{"formula": "monoclinic lutetium niobate (LuNbO4)", "sg": "P2/c", "case": "on the lattice of BiNbO4", "xc": "r2SCAN", "mean distance to the nearest neighbour [Å]": 2.000, "mean distance from the Lu site to its 8 nearest neighbours [Å]": 2.466}
{"formula": "Y4SSe5", "sg": "C2/m", "xc": "PBEsol", "volume [Å³ per atom]": 27}
{"formula": "hexagonal Ga3NiPdPtZr3", "sg": "P-62m", "xc": "MACE-MPA-0 (machine-learned potential)", "remark": "without LO-TO splitting", "highest zone-center phonon frequency [cm⁻¹]": 238}
{"formula": "CsBi4Te6", "sg": "C2/m", "case": "+1% biaxial strain in the (100) plane", "xc": "PBEsol", "theoretical band gap [eV]": 0.3, "lab value": "unstrained CsBi4Te6 (C2/m): band gap 0.1 eV (approximate value)"}
{"formula": "tetragonal Cu3Pt2Co2", "sg": "I4mm", "xc": "PET-OMat-S (machine-learned potential)", "remark": "without LO-TO splitting", "highest zone-center phonon frequency [cm⁻¹]": 250}
{"formula": "monoclinic SnHgGePAs", "sg": "Pm", "xc": "r2SCAN", "formation energy [eV per atom]": 0.0}
{"formula": "orthorhombic Cd3Pb2SeTe4", "sg": "Immm", "xc": "HSE06", "remark": "doubtful: it includes the strain energy of another functional's geometry", "formation energy [eV per atom]": -0.4}
{"formula": "LaIrGa2", "sg": "Cmcm", "xc": "r2SCAN", "volume [Å³ per atom]": 21}
{"formula": "monoclinic C6H4N2O", "sg": "P21/c", "xc": "r²SCAN+D4", "theoretical band gap [eV]": 2.7}
{"formula": "hexagonal AuLa", "sg": "P63/mmc", "xc": "PBEsol", "theoretical band gap [eV]": 0.0}
{"formula": "tetragonal ordered Cd0.6Zn0.4S", "sg": "I-4m2", "xc": "r2SCAN", "lattice constant a [Å]": 3.992, "lattice constant c [Å]": 28.78, "density [g/cm³]": 4.550, "mean distance to the nearest neighbour [Å]": 2.429}
{"formula": "rhombohedral Hg2Sn2S3Te", "sg": "R3m", "xc": "PET-MAD-S 1.6 (machine-learned potential)", "formation energy [eV per atom]": -0.2}